{"formula": "Si(111), with one H on each top Si atom", "case": "etch step (*Si)3Si• + CHF3(g) → (*Si)3SiF + CHF2(g) (the dangling bond taking F from CHF3), 1.15 nm² cell", "xc": "RPBE//r2SCAN+rVV10", "remark": "not checked against measurements", "binding energy of the reactant to the surface (negative if bound) [eV]": 0.10, "ΔE_rxn with reactants and products at infinite separation [eV]": -0.30, "adsorbed product complex energy with respect to the isolated reactants [eV]": -0.17, "desorption energy of the gas-phase product [eV]": -0.14}
{"formula": "Ru(0001) with adsorbed CH3CHOH", "xc": "rev-vdW-DF2", "remark": "this method missed its lab check", "formation energy E_f with respect to gaseous CH4, H2O and H2 [eV]": 1.23}
{"formula": "Ir(211) with adsorbed CF2O", "xc": "detailed balance with unit sticking on RPBE//rev-vdW-DF2", "remark": "the same calculation in rev-vdW-DF2 missed its lab check on binding energies", "log10(kd/s⁻¹) for desorption at 200 °C": 12.7, "log10(kd/s⁻¹) for desorption at 300 °C": 13.4, "log10(kd/s⁻¹) for desorption at 400 °C": 13.9}
{"formula": "amorphous In-Ga-Zn oxide (In:Ga:Zn = 2:1:1)", "case": "O atom (neighbours Ga at 1.86 Å (which has 4 O), Ga at 1.87 Å (4 O), In at 2.12 Å (6 O)), defect-free, quenched sample 2, 1 eV broadening, energy scale calibrated to ZnO's measured peak", "xc": "LAK with a full core hole on r2SCAN geometries", "remark": "such values missed their lab check; a learned potential made the glass", "onset energy of the oxygen K-edge NEXAFS spectrum at the 0.25 Mb level [eV]": 532.46, "centroid energy of the O K-edge absorption spectrum between 528 and 548 eV [eV]": 538.59, "1st peak energy in O K-XANES (of 3 peaks) [eV]": 535.1, "O K-edge XAS peak position (peak 2 of 3) [eV]": 537.3, "energy of the 3rd of 3 peaks in the O K-edge XAS spectrum [eV]": 544.4}
{"formula": "amorphous InZnO_x (In/Zn = 1/5)", "case": "Zn atom (bonded to 4 O at 1.86 to 2.03 Å), undefected host, quenched structure no. 2", "xc": "r2SCAN with semicore states", "remark": "such values missed their lab check; a learned potential made the glass; the sign means little, as η is near 1", "C_Q (e²qQ/h) of ⁶⁷Zn [MHz]": -19.4}
{"formula": "copper", "sg": "Fm-3m, #225", "case": "tensile loading in the [110] direction, uniaxial stress state", "xc": "r2SCAN meta-GGA", "true stress at 10% elongation [GPa]": 4.75}
{"formula": "W(C2H5)F adsorbed on W(110)", "xc": "optB88-vdW//rev-vdW-DF2", "remark": "the same calculation in rev-vdW-DF2 missed its lab check", "formation energy relative to W(s), CH4(g), HF(g) and H2(g) [eV]": -0.16}
{"formula": "the gas-phase reaction SiPh(OMe)3 + NH3 → Si(NH2)(OMe)3 + C6H6", "xc": "transition-state theory on r2SCAN-D4//PBE0-D3(BJ)", "remark": "not checked against measurements; the barrier from the reactants' complex may be much higher", "log10 of the reaction frequency per molecule (s⁻¹) in 100 Pa of co-reactant at 200 °C": -17.3, "log10 of the reaction frequency per molecule (s⁻¹) in 100 Pa of co-reactant at 300 °C": -13.9, "log10 of the reaction frequency per molecule (s⁻¹) in 100 Pa of co-reactant at 400 °C": -11.5}
{"formula": "low-density a-InGaZnO4 (ρ = 4.75 g/cm³)", "case": "In atom (bonded to 6 O; 2.03 Å from the defect) at an O vacancy (charge +2; the missing O was bonded to 3 In and 1 Ga; nearest metals In at 2.0 Å, Ga at 2.2 Å, In at 2.4 Å, In at 2.8 Å and Zn at 3.5 Å)", "xc": "r2SCAN meta-GGA", "remark": "such values missed their lab check, which had only other elements; a learned potential made the glass", "¹¹⁵In quadrupolar coupling constant C_Q [MHz]": 319, "quadrupole asymmetry parameter η": 0.18}
{"formula": "dissociation of POBr2 into POBr and Br in the gas phase", "xc": "B2GP-PLYP-D3(BJ)//ωB97X-D3(BJ)", "remark": "not checked against measurements", "ΔE_diss(0 K) [eV]": 1.06}
{"formula": "gas-phase reaction PtCl2(PMe3)2 → PtCl(PMe3)2 + Cl", "xc": "a collision-limit estimate on ωB97M-V//PBE0-D3(BJ)", "remark": "not checked against measurements", "upper-bound log10 k(p→∞) at 200 °C, with k in s⁻¹": -25.8, "upper-bound log10 k(p→∞) at 300 °C, with k in s⁻¹": -18.2, "upper-bound log10 k(p→∞) at 400 °C, with k in s⁻¹": -12.9}
{"formula": "polar orthorhombic hafnia", "sg": "Pca21, #29", "case": "hydrogen-oxygen pair (H_i–O_i), 0 charge state, S = 1/2, symmetry close to C1", "xc": "DD-PBE0 on HSE06 geometries", "remark": "this charge is never the stable one; the electron may be partly the host's own", "total spin population on the H atoms [electrons]": 0.00, "total spin population on the Hf atoms [electrons]": -0.02, "total spin population on the O atoms [electrons]": 1.02}
{"formula": "rhodium silicide Rh2Si", "sg": "Pnma, #62", "case": "off-stoichiometric, +0.2 at.% Si", "xc": "RPBE + transition-state theory with r2SCAN vibrations", "remark": "the same calculation in r2SCAN missed its lab check on diffusion in compounds; a lower path may exist", "Ea of the formula-unit net-transport diffusivity (not tracer) at 300 °C, ∥ c [eV]": 1.87, "log10[Df.u. (cm² s⁻¹)] for net mass transport, not tracer diffusion, at 100 °C, ∥ c": -27.9, "log10[Df.u. (cm² s⁻¹)] for net mass transport, not tracer diffusion, at 300 °C, ∥ c": -19.1, "log10[Df.u. (cm² s⁻¹)] for net mass transport, not tracer diffusion, at 400 °C, ∥ c": -16.6}
{"formula": "OH neutral loss (V(OH)3⁻ → V(OH)2⁻, gas phase)", "xc": "ωB97M-V//ωB97X-D3(BJ)", "remark": "not checked against measurements; a ground state's spin is unsure; spin-contaminated", "dissociation energy at 0 K [eV]": 4.47}
{"formula": "electron-capture-induced dissociation of vapor-phase Pd(O2CH) into O2CH and Pd⁻", "xc": "ωB97M-V//ωB97X-D3(BJ)", "remark": "not checked against measurements", "minimum energy thermochemically required for the reaction at 0 K [eV]": 2.69}
{"formula": "a-Al2O3 slab with 7.2 surface OH per nm²", "case": "reaction O-H* + MoO2Br2 → O-MoO2Br* + HBr at a full inhibitor layer of aniline (bound by aniline + OH* → C6H6N* + H2O; 4.5 per nm²), less one molecule per cell,, supercell area 1.11 nm², p_gas = 10 Pa", "xc": "transition-state theory on rev-vdW-DF2//r2SCAN+rVV10", "remark": "not checked against measurements; from a constrained structure, not a true saddle; one patch of a glass that a learned potential made; the products lie above the transition state; the slab has a lower form; with estimated vibrations", "log10 of the net rate per site in s⁻¹ at 250 °C, for this reaction in the absence of competing ones": -6.8, "log10 of the net rate per site in s⁻¹ at 400 °C, for this reaction in the absence of competing ones": -5.5, "log10 of the net rate per site in s⁻¹ at 550 °C, for this reaction in the absence of competing ones": -4.6}